Computed values

Compound; Case; Functional; Remark; Energy of the transition state relative to the gas-phase reactant [eV]
reaction Ru(dmbd)(CO)3* → Ru(CH3C(CH2)C(CH2)CH2)(CO)3* + H* on Ru(10-15) precovered with 1.2 dmbd per nm²; 1.69 nm² cell, dmbd: 2,3-dimethylbutadiene; optB88-vdW//rev-vdW-DF2; the same calculation in rev-vdW-DF2 missed its lab check on clean surfaces' barriers; -3.12